DFT results

the reconstructed clean β-Ga$_2$O$_3$(010) surface after adsorption of 10.2 HCl molecules per nm² (1.37 nm^2 surface supercell) was studied in r2SCAN+rVV10 (remark: a rebuilt layer, which a real surface needn't reach; from a provisional projection), where its mean H-O ICOHP for added H bonded to 1 O equals -9.09 eV and its ICOBI-derived mean bond order of H–O bonds formed by added H having 1 O in the first coordination shell equals 0.73.
Within ωB97M-V//ωB97X-D3(BJ), electron-impact cracking of AlH$_2$(AsH$_3$) gas to AlH$_2$⁺ + AsH$_3$ + 2e⁻ (remark: not checked against measurements) is found to have a minimum energy thermochemically required for the reaction at 0 K of 7.34 eV.
Within ωB97M-V/SMD//B3LYP-D4 with 12 explicit outer waters and a learned potential's vibrations, the aqueous conversion of [Zn(C6H4O2)(H2O)4] (octahedral, singlet, ligand bound by 2 phenolic O) to [Zn(C6H4O2)(H2O)3] (trigonal bipyramidal, singlet, ligand bound by 2 phenolic O) (balanced by liquid water; ligand, in any protonation state: catecholate) (remark: not checked against measurements; unsure by about 10 kJ/mol) is found to have a ΔG°(25 °C) of 6.0 kJ/mol.
The band of the rock of NH2 bonded to Si (the higher in wavenumber of 2 such; one mode per cell) on Si$_3$N$_4$ (amorphous, surface NH$_2$: 4.3 nm⁻², surface NH: 4.3 nm⁻²) (supercell cross-section 1.2 nm²) was studied in r2SCAN+rVV10 (remark: one small patch, and a learned potential made the glass), where its portion of the band attributable to the stated motion equals 75 %.
the reaction CH2C* → CHC* + H* on Si-terminated Mo5Si3(110) was studied in RPBE//rev-vdW-DF2 (remark: not checked against measurements), where its reaction energy for separately adsorbed reactants and products equals 0.47 eV.
Within PBEsol, the band of the bend of SiH bonded to three Si (2 modes per cell) at the reacting site after the step SiH4(g) → SiH3* + H* (at the two atoms of one dimer (bare Si and bare Si)) on (2×1) reconstruction of clean Si(001) (supercell cross-section 2.4 nm²) (remark: not checked against measurements; the product may have lower forms; rough, from few k-points) is found to have an I$_{IR}$ per cell (in-plane, x + y) of 500 km/mol.
The reaction O-H* + SiMe3(NEt2) → O-SiMe2(NEt2)* + CH4 (first ligand exchange) on α-cristobalite SiO$_2$(101) with single silanols (one OH per surface Si) at 4.9 per nm² (periodic surface cell, 1.63 nm²) was studied in r2SCAN+rVV10 (remark: not checked against measurements), where its energy of adsorption before reaction, with negative values for bound states equals -0.98 eV, its reaction energy ΔE, separated reactants → separated products equals -1.85 eV, its ΔE$_{rxn}$ from the separated reactants to the separated products, at the most favourable site found equals -2.09 eV, its reaction energy ΔE, separated reactants → adsorbed products (before desorption) equals -2.07 eV and its energy needed to release the adsorbed product into the gas phase equals 0.22 eV.
Within r2SCAN+rVV10, ZnMe2 adsorbed on bare RuAl(110) (1.00 intact molecules per nm²) (remark: this method missed its lab check; at best metastable, as a reacted form is lower in r2SCAN+rVV10) is found to have a binding energy to the surface (negative if bound) of -1.80 eV.
Tricarbonyl(trimethylenemethane)ruthenium adsorbed on a full inhibitor layer of butanal (bound by butanal → C4H7O* + ½ H2; 3.8 per nm²) on bare Ru(0001) (1.57 nm² cell) was studied in rev-vdW-DF2//r2SCAN+rVV10 (remark: not checked against measurements), where its molecular adsorption energy (negative if bound) equals -0.52 eV.
Ca2Pd3Sb4 (I4/mmm) (r2SCAN structure) was studied in HSE06, where its specific Sharvin conductance, (001) plane equals 0.114 ×10¹⁵ S/m², its specific Sharvin conductance, (100) plane equals 0.430 ×10¹⁵ S/m², its specific Sharvin conductance, (110) plane equals 0.468 ×10¹⁵ S/m², its specific Sharvin conductance, (101) plane equals 0.429 ×10¹⁵ S/m² and its specific Sharvin conductance, (111) plane equals 0.467 ×10¹⁵ S/m².
Within PBE0-D3(BJ)//ωB97X-D3(BJ), gas-phase negative ion formation via e⁻ + WFCl$_2$ → WCl$_2$ + F⁻ (remark: not checked against measurements; a ground state's spin is unsure) is found to have a minimum energy thermochemically required for the reaction at 0 K of 2.40 eV.
Within rev-vdW-DF2, substitutional Br on one Al site 4.7 Å below the Al-terminated θ-CuAl$_2$(001) surface is found to have a Br z-coordinate relative to the top atoms of the clean slab (positive towards vacuum) of -4.54 Å, a distance of Br from the ideal lattice position of 0.29 Å, a Br–Al nearest-neighbour distance of 2.67 Å, a Br–Cu nearest-neighbour distance of 2.75 Å, a Bader effective charge of Br of -0.73 e and a largest atomic displacement in the host lattice of 0.28 Å.
A C atom (in CH3; bonded to 3 H, and to Ir of the surface; one of 2 alike) of reacted InMe3 (split into CH3In (on Ir) and 2 × CH3 (on Ir)) on clean Ir(111) (coverage 0.98 × 10¹⁴ cm⁻²) was studied in r2SCAN ΔSCF on r2SCAN+rVV10 geometries (remark: not checked against measurements; other products may be lower), where its C 1s CLS (ref.: C bonded to 3 H and In in InMe3 gas, WF of adsorbate-free surface added) equals -1.06 eV, its initial-state part of the C 1s shift (relative to C bonded to 3 H and In in gaseous InMe3, after adding the adsorbate-free surface's work function) equals 1.52 eV and its final-state (screening) part of the C 1s shift (relative to C bonded to 3 H and In in gaseous InMe3, after adding the adsorbate-free surface's work function) equals -2.58 eV.
A Zn atom (bonded to 4 O at 1.92 to 2.03 Å) (the higher in coupling of 2 such) in a-InGaZnO$_4$ (low density, 5.53 g/cc) (non-defective cell, melt-quench realization 2) was studied in HSE06 on r2SCAN geometries (remark: such values missed their lab check; a learned potential made the glass; the sign means little, as η is near 1), where its nuclear quadrupole coupling constant C_Q of ⁶⁷Zn equals 22.9 MHz.
Within r2SCAN-D4//ωB97X-D3(BJ), the gas-phase ion-pair formation e⁻ + GeCl2(NEtMe) → GeCl2⁻ + NEtMe⁺ (rearranged) + e⁻ (remark: not checked against measurements) is found to have a minimum energy thermochemically required for the reaction at 0 K of 5.08 eV.
Within r2SCAN-D4//PBE0-D3(BJ), the gas-phase reaction CH2CHCHCCCH2 → CH2CHCCCCH + H2 (remark: the same calculation in ωB97M-V missed its lab check on main-group barriers) is found to have a single-step activation enthalpy at 298 K of 328.0 kJ/mol.
Within transition-state theory with Eckart tunneling on ωB97M-V//ωB97X-D3(BJ), the gas-phase reaction Hf(CH3O)3Cp + Si(OH)(NH2)3 → Hf(OSi(NH2)3)(CH3O)3 + CpH (second reactant: a molecular model of a silanol on nitride; surface modeled: silicon nitride) (remark: not checked against measurements; another of the model's groups binds in the highest saddle, which may lie too low) is found to have a log10(k$_∞$/cm³ molecule⁻¹ s⁻¹) at 100 °C of -18.8, a log10(k$_∞$/cm³ molecule⁻¹ s⁻¹) at 200 °C of -18.5, a log10(k$_∞$/cm³ molecule⁻¹ s⁻¹) at 300 °C of -18.3 and a log10(k$_∞$/cm³ molecule⁻¹ s⁻¹) at 400 °C of -18.1.
Within transition-state theory on r2SCAN+rVV10, tricarbonyl(trimethylenemethane)ruthenium adsorbed on TiN(111) capped by 1 ML O in the next-layer N positions, with one in three O bearing H (simulation cell cross-section 0.93 nm²) (remark: not checked against measurements) is found to have an Arrhenius activation energy of molecular desorption at 250 °C of 0.62 eV, a log10 of the pre-exponential factor for molecular desorption in s⁻¹ at 250 °C of 17.2, a log10(k$_{des}$/s⁻¹) for molecular desorption at 150 °C of 9.8, a log10(k$_{des}$/s⁻¹) for molecular desorption at 250 °C of 11.2, a log10(k$_{des}$/s⁻¹) for molecular desorption at 350 °C of 12.2 and a log10(k$_{des}$/s⁻¹) for molecular desorption at 450 °C of 12.8.
A Cl atom (bonded to Si of the surface; one of 2 alike) of reacted TaCl5 (split into Cl3Ta (on Ni and Si) and 2 × Cl (on Si)) on clean NiSi(010) (Pnma setting, b the shortest axis) (coverage 0.89 × 10¹⁴ cm⁻²) was studied in r2SCAN on r2SCAN+rVV10 geometries (remark: the thin slab distorts; the surface is metastable, as it has a lower form; other products may be lower), where its ground-state q$_{Bader}$(Cl) equals -0.76 e, its final-state partial charge on Cl from Bader analysis, including the charge of the core hole equals -0.08 e and its Bader electrons gained by the adsorbate upon core-hole creation (overestimates the charge transfer) equals 0.46.
the GeFCl + H channel of gas-phase GeHFCl dissociation was studied in PBE0-D3(BJ)//ωB97X-D3(BJ) (remark: not checked against measurements), where its bond dissociation energy at 0 K equals 1.17 eV.
Within r2SCAN-D4//PBE0-D3(BJ), the gas-phase reaction InH2(OiPr) → InH2(OH) + propene (remark: not checked against measurements) is found to have a single-step enthalpy barrier at 298 K of 233.5 kJ/mol.
Within r2SCAN+rVV10, octafluorocyclobutane adsorbed on bare rutile TiO2(110) (0.87 intact molecules per nm²) is found to have a surface distortion energy of 0.03 eV, an adsorbate deformation energy of 0.03 eV, an adsorbate-surface interaction energy E$_{int}$ at the adsorbed geometry of -0.71 eV and an adsorption energy contribution from nonlocal vdW correlation of -0.39 eV.
A substrate-free layer, 0.66 nm thick, parallel to the (100) plane of cubic cobalt silicide (CoSi) (P2$_1$3, #198) (12-atomic-layer slab, both surfaces Co/Si-terminated and cut 0.87 Å above the next Co/Si layer, ordered F adlayer on the top surface at 5.2 atoms/nm²) was studied in RPBE on rescaled r2SCAN geometries (remark: not checked against measurements), where its fluorine adsorption energy ΔE$_{ads}$ per adatom (referenced to ½ F$_2$, negative if favorable, without zero-point correction) equals -3.59 eV.
Within r2SCAN+rVV10, a freestanding (011)-oriented Hf$_{0.5}$Zr$_{0.5}$O$_2$ thin film 10 cation layers thick, cut from the ferroelectric orthorhombic Pca2_1 phase (polar c axis, layer-by-layer Hf/Zr ordering, no adsorbates) (remark: not checked against measurements; it may have no barrier to the lower form; only metastable) is found to have an average bond length of 2-fold coordinated O at the negative polar surface of 2.00 Å, an average Bader charge of 2-fold cation-coordinated oxygen at the negatively polarized surface of -1.25 e, an average bond length of 3-fold coordinated O at the negative polar surface of 2.12 Å and an average Bader charge of 3-fold cation-coordinated oxygen at the negatively polarized surface of -1.31 e.